ωB97X-D3(BJ) gives gaseous TiFCl3⁻ (doublet, anion of: trichlorofluorotitanium) a Ti-F distance of 1.805 Å, a Ti-Cl distance (center to ligand) of 2.302 Å, a smallest Cl-Ti-Cl angle of 107 degrees, a largest Cl-Ti-Cl angle of 110 degrees, a smallest Cl-Ti-F angle of 104 degrees and a largest Cl-Ti-F angle of 117 degrees. PBE0-D3(BJ) gives gaseous TiF4(PMe3) a Ti-F distance (centre to ligand) of 1.770 Å, a Ti-P distance (centre to ligand) of 2.698 Å, an intrinsic atomic orbital charge on the central Ti of 1.69 e and a Bader charge on the central Ti of 2.45 e.